First-principles data

ScGeSe3 (space group #36)
functional: r²SCAN+rVV10
remark: elastically unstable
elastic constant C11: 102 GPa
elastic constant C12: 15.6 GPa
elastic constant C13: 28.8 GPa
elastic constant C22: 40.1 GPa
elastic constant C23: 16.6 GPa
elastic constant C33: 100 GPa